Crystal	Symmetry	System	Functional	Remark	Isotropic ²⁹Si hyperfine coupling a [MHz]	Axial ²⁹Si hyperfine coupling b (A∥ = a + 2b) [MHz]
beta-SiC	-	Si interstitial (Si_i), 3C polytype, charge +3, spin 1/2, about C3v symmetry, nucleus: Si with 4 C at 1.81 to 2.00 Å and 1 Si at 2.38 Å, 2.38 Å from the atom with the most spin, mean of 3 alike	DD-PBE0 on HSE06 geometries	the cell is far too small for this state; the isotropic part lacks core polarization	-1.33	-0.42
Si	-	Au-Se pair (Au_Si–Se_Si), charge +2, spin 1/2, about Cs symmetry, nucleus: Si with 4 Si at 2.34 to 2.37 Å, 6.08 Å from the atom with the most spin, mean of 2 alike	r2SCAN on HSE06 geometries	the isotropic part lacks core polarization	-17.0	-4.54
beta-Si3N4	P63/m	Tc on Si's site, charge +2, spin 1/2, about Cs symmetry, nucleus: Si with 4 N at 1.71 to 1.78 Å, 3.02 Å from the atom with the most spin, mean of 2 alike	DD-PBE0 on HSE06 geometries	the isotropic part lacks core polarization	-16.3	-2.09